First-principles data

PET-MAD-S 1.6+D3(BJ) (machine-learned potential) gives orthorhombic Ga2BN2As (space group Imm2, no. 44) a Γ-point frequency of the computational cell's topmost phonon branch of 824.9 1/cm.
DFT-HSE06 predicts that monoclinic ordered Cs3AuI0.5Br1.5 (space group C2, no. 5) has a Γ-point frequency of the computational cell's topmost phonon branch of 75.86 1/cm and a mixing enthalpy with respect to Immm Cs3AuI2 and Immm Cs3AuBr2 of 2.189 meV/atom.
DFT-PBEsol gives Al2SbAs (space group P-4m2) a Γ-point frequency of the computational cell's topmost phonon branch of 365.8 1/cm and a mixing enthalpy with respect to F-43m AlAs and F-43m AlSb of 32.76 meV/atom.
DFT-PBEsol predicts that monoclinic B2AlInPAs3 (space group Cm, no. 8) has a Γ-point frequency of the computational cell's topmost phonon branch of 667.0 1/cm and a mixing enthalpy with respect to Cm B2Al2PAs3 and Cm B2In2PAs3 of 3.169 meV/atom.
SevenNet-0 (machine-learned potential) gives trigonal Pd3CuAg2 (space group P-3m1, no. 164) a Γ-point frequency of the computational cell's topmost phonon branch of 178.9 1/cm and a mixing enthalpy with respect to Pm-3m PdCu and Pm-3m PdAg of 41.31 meV/atom.
DFT-r2SCAN gives orthorhombic ordered Rb0.5K0.5BrF (space group Cmcm, no. 63) a Γ-point frequency of the computational cell's topmost phonon branch of 294.3 1/cm and a mixing enthalpy with respect to I4/mmm KBrF and I4/mmm RbBrF of 5.183 meV/atom.
DFT (LDA) predicts that tetragonal MgK2ZnH5F (space group I4mm, no. 107) has a Γ-point frequency of the computational cell's topmost phonon branch of 1426 1/cm.
DFT-PBEsol gives LiSH (space group Ama2) a Γ-point frequency of the computational cell's topmost phonon branch of 2561 1/cm.
DFT-r2SCAN predicts that monoclinic ordered LaAlSe0.5S1.5 (space group Pm, no. 6) has a Γ-point frequency of the computational cell's topmost phonon branch of 404.7 1/cm.
DFT-r2SCAN predicts that tetragonal ordered NaCl0.5Br0.5 (space group P-4m2, no. 115) has a Γ-point frequency of the computational cell's topmost phonon branch of 204.8 1/cm.
DFT-r2SCAN gives monoclinic AgAuSnO2 (space group C2/c, no. 15) a Γ-point frequency of the computational cell's topmost phonon branch of 560.2 1/cm.
DFT-r2SCAN gives monoclinic Cd4Hg2S3TeSe2 (space group Cm, no. 8) a Γ-point frequency of the computational cell's topmost phonon branch of 277.7 1/cm and a mixing enthalpy with respect to Cm Cd4Hg2S3Te3 and Cm Cd4Hg2S3Se3 of 8.948 meV/atom.
DFT-PBEsol predicts that orthorhombic ordered Cs0.5Na0.5C (space group Pmmn, no. 59) has a Γ-point frequency of the computational cell's topmost phonon branch of 1843 1/cm.
r2SCAN+D3(BJ) predicts that orthorhombic BiSeCl (space group Cmc21, no. 36) has a Γ-point frequency of the computational cell's topmost phonon branch of 215.2 1/cm.
DFT-r2SCAN predicts that orthorhombic ordered FrMnBr2.5Cl0.5 (space group Amm2, no. 38) (remark: not the ground state) has a Γ-point frequency of the computational cell's topmost phonon branch of 242.2 1/cm, a highest spin magnetic moment among all atomic sites of 4.545 Bohr magnetons and a mixing enthalpy with respect to P63/mmc FrMnCl3 and P63/mmc FrMnBr3 of 1.684 meV/atom.
SevenNet-0 (machine-learned potential) gives BaSrMg3O5 (space group Imm2) a Γ-point frequency of the computational cell's topmost phonon branch of 563.4 1/cm.
DFT-PBEsol predicts that B2 ScRu has a Γ-point frequency of the computational cell's topmost phonon branch of 265.6 1/cm, a Hill-averaged Poisson ratio of 0.335, a longitudinal wave velocity of the polycrystalline aggregate of 5.541 km s⁻¹, an aggregate shear-wave velocity VS of 2.760 km s⁻¹ and an elastic-constant Debye temperature TD of 366.6 K.
DFT-r2SCAN gives monoclinic MgIn2S2Te2 (space group C2, no. 5) a Γ-point frequency of the computational cell's topmost phonon branch of 317.4 1/cm.
DFT-r2SCAN gives monoclinic CrWPt2 (space group C2/m, no. 12) (remark: doubtful) a Γ-point frequency of the computational cell's topmost phonon branch of 248.7 1/cm.
DFT-HSE06 gives rhombohedral ordered RhBiSe0.25S0.75 (space group R3, no. 146) a Γ-point frequency of the computational cell's topmost phonon branch of 319.2 1/cm and a mixing enthalpy with respect to P213 RhBiSe and P213 RhBiS of 6.892 meV/atom.
r2SCAN+D3(BJ) predicts that monoclinic K6F4BrCl (space group C2/m, no. 12) has a Γ-point frequency of the computational cell's topmost phonon branch of 252.9 1/cm.
vdW-DF2 predicts that tetragonal ordered Ba0.5Sr0.5CaSb (space group I4mm, no. 107) has a Γ-point frequency of the computational cell's topmost phonon branch of 204.4 1/cm.
DFT-r2SCAN gives Ag4C2S5O (space group P1) a Γ-point frequency of the computational cell's topmost phonon branch of 1516 1/cm.
PET-OMat-S (machine-learned potential) gives tetragonal CaSiP2 (space group I-42d, no. 122) a Γ-point frequency of the computational cell's topmost phonon branch of 485.4 1/cm.
DFT-HSE06 gives orthorhombic YBO2S (space group Cmc21, no. 36) a Γ-point frequency of the computational cell's topmost phonon branch of 1524 1/cm.
PET-OMat-S (machine-learned potential) gives monoclinic CaZnCdGaAl (space group C2, no. 5) a Γ-point frequency of the computational cell's topmost phonon branch of 259.8 1/cm and a mixing enthalpy with respect to Imm2 CaZn2GaAl and Imm2 CaCd2GaAl of 14.27 meV/atom.
DFT-PBEsol gives triclinic Rb2LuGaBr3Cl3 (space group P1, no. 1) a Γ-point frequency of the computational cell's topmost phonon branch of 252.0 1/cm.
DFT-r2SCAN gives monoclinic Ga3N2Sb (space group Cm, no. 8) a Γ-point frequency of the computational cell's topmost phonon branch of 772.9 1/cm.
DFT-r2SCAN gives orthorhombic Rb3ClI2 (space group Immm, no. 71) a Γ-point frequency of the computational cell's topmost phonon branch of 115.6 1/cm.
DFT-r2SCAN gives BaCa2I2Br4 (space group C2) a Γ-point frequency of the computational cell's topmost phonon branch of 206.6 1/cm and a mixing enthalpy with respect to P-31m BaCa2Br6 and P-31m BaCa2I6 of -0.944 meV/atom.
MACE-MPA-0 (machine-learned potential) gives cubic PdGa (space group Pm-3m, no. 221) a Γ-point frequency of the computational cell's topmost phonon branch of 177.6 1/cm.
SevenNet-l3i5 (machine-learned potential) gives tetragonal CoRh3Si8 (space group P422, no. 89) a Γ-point frequency of the computational cell's topmost phonon branch of 357.9 1/cm and a mixing enthalpy with respect to I4/mcm CoSi2 and I4/mcm RhSi2 of 13.89 meV/atom.